First-principles data

rev-vdW-DF2 gives AlBNSb (space group P3m1, #156) (pressure: 6 GPa) a density of states within about 0.4 eV of the Fermi level of 0.155 states/eV per atom. HSE06+D3 predicts that C4H10NO5Re (space group Pca21, #29) has a theoretical smallest direct gap of 5.321 eV. r2SCAN meta-GGA predicts that Cu3Pt (space group Pmm2, #25) has a density of states within about 0.2 eV of the Fermi level of 0.327 states/eV per atom and a mean Fermi velocity of 6.573 10⁵ m/s. DFT (PBEsol) gives W4Ir2PtAg (space group Pmm2) a density of states within about 0.2 eV of the Fermi level of 0.530 states/eV per atom. HSE06+BSE predicts that Na2HF (space group P4/mmm, #123) has a binding energy of the lowest direct exciton of 1.352 eV, an energy of the lowest bright exciton of 4.868 eV, an onset of strong absorption (10 per μm) of 4.632 eV, a reflectance at 589 nm of 7.185 % and a refractive index at 589 nm of 1.732. PET-MAD-S 1.6+D3(BJ) (machine-learned potential) gives ZnMgSrF6 (space group P312, #149) ((0001) in-plane biaxial strain of -1%) a volume of 13.6 Å³ per atom. PET-OMat-S (machine-learned potential) predicts that Pd7Ge (space group Fm-3m, #225) has a shear modulus (Hill average) of 34.10 GPa, a Young's modulus (Hill average) of 95.53 GPa, an elastic constant C11 of 179.6 GPa, an elastic constant C12 of 150.8 GPa, an elastic constant C44 of 59.99 GPa and a Poisson's ratio (Hill average) of 0.401. r2SCAN meta-GGA gives GaIn3Au2Ag10 (space group Pmmm, #47) a volume of 18.1 Å³ per atom. MS-B86bl predicts that Ag4Ni2PtCo (space group I4mm, #107) has a density of states within about 0.2 eV of the Fermi level of 0.645 states/eV per atom, a spin polarisation near the Fermi level of -37.86 % and a largest spin moment on one atom of 2.161 μB. DFT (PBEsol) predicts that lapieite (NiCuSbS3) (remark: doubtful: the gap is so narrow that the bands may be inverted) has a hole mass (harmonic mean over directions) of 0.571 m_e. DFT (PBEsol) predicts that In4Ga3P5Bi2 (space group R3m, #160) has a volume of 21.3 Å³ per atom. HSE06 hybrid DFT gives Cs2H2Te (space group C2/c) (+1% biaxial strain in the (010) plane) a longest distance from Cs to its first shell of neighbours of 4.681 Å and a strain normal to the (010) plane of -1.707 %. r2SCAN meta-GGA predicts that Zn2Mg2S3Se (space group R-3m, #166) has a density of 4.198 g/cm³, a mean distance to the nearest neighbour of 2.581 Å, a lattice constant a of 3.675 Å, a lattice constant c of 35.97 Å and a mean distance from the Zn site to its 6 nearest neighbours of 2.596 Å. DFT (PBEsol) predicts that lanthanum niobate (space group I41/amd, #141) has an elastic constant C33 of 256.8 GPa, an elastic constant C44 of 29.89 GPa, a Poisson's ratio (Hill average) of 0.364, a longitudinal speed of sound in a polycrystal of 5.683 km/s, a transverse speed of sound in a polycrystal of 2.630 km/s and an elastic Debye temperature of 348.8 K. optB88-vdW predicts that CuZnGaO3 (space group P3m1) (on the lattice of CuZnAlO3) has a density of states within about 0.2 eV of the Fermi level of 0.668 states/eV per atom. MACE-MPA-0 (machine-learned potential) predicts that Sc4SrBaO8 (space group P-31m, #162) has an energy of formation of -3.35 eV per atom. DFT (PBEsol) gives W2TiCr2N5 (space group P3m1, #156) (under biaxial strain of +2% in the (0001) plane, other dimensions fixed) a theoretical band gap of 0.00 eV. PBEsol+DMFT predicts that CuZrF6 (space group Fm-3m, #225) (fixed ZrAuF6 cell) has a largest lasting moment of a d shell in the paramagnet of 0.980 μB and a largest instantaneous moment of a d shell of 0.991 μB. r2SCAN meta-GGA predicts that triclinic copper(II) tungstate has a longest distance from Cu to its first shell of neighbours of 2.000 Å. HSE06+D3 gives C8H2Cl4O4 (space group C2/m) (at 3 GPa) a volume of 12.5 Å³ per atom. DFT-LDA predicts that Au2InSb (space group P4/mmm, #123) has a density of states within about 0.2 eV of the Fermi level of 0.394 states/eV per atom and a mean Fermi velocity of 10.68 10⁵ m/s. DFT-LDA gives PbNiLuLi (space group F-43m, #216) ((001) in-plane biaxial strain of +1%) (remark: doubtful: the gap is so narrow that the bands may be inverted) a mean electron mass of 0.64 electron masses. HSE06 hybrid DFT gives Mg3Cd2S3Se2 (space group Imm2, #44) ((010) in-plane biaxial strain of -0.8%) a theoretical smallest direct gap of 2.809 eV. PET-OMat-S (machine-learned potential) gives Cu5AgMo2Ti2 (space group P4mm, #99) an energy of formation of 0.08 eV per atom. r2SCAN meta-GGA predicts that sodium cyanamide (space group C2/m, #12) ((001) in-plane biaxial strain of -1%) has a volume of 12.6 Å³ per atom. revTPSS predicts that CsCl-type AlIr (pressure: 12 GPa) has a density of states within about 0.2 eV of the Fermi level of 0.235 states/eV per atom and a mean Fermi velocity of 4.862 10⁵ m/s. DFT (PBEsol) predicts that Mg4SSe2Te (space group C222) has a mean electron mass of 0.20 electron masses. SevenNet-l3i5 (machine-learned potential) gives SnGeO4 (space group I-4, #82) an energy of formation of -1.47 eV per atom. EAM (force field) gives CuCo4Ta (space group F-43m, #216) ((001) in-plane biaxial strain of +3%) an energy relative to the unstrained cell of 12.95 meV/atom and a mean in-plane stress, positive in tension of 5.252 GPa. DFT-LDA predicts that bismuth(III) telluride (space group C2/m, #12) (pressure: 0.5 GPa) has a density of states within about 0.2 eV of the Fermi level of 0.080 states/eV per atom. PBEsol+SOC predicts that RuAgF6 (space group R-3) (+2.4% uniaxial strain along [0001]) has a largest spin moment on one atom of 2.014 μB and a largest orbital moment on one atom, in size of 0.036 μB. SevenNet-0 (machine-learned potential) gives LuMoFe (space group Imma) (remark: without LO-TO splitting) a top optical phonon of 241 cm⁻¹.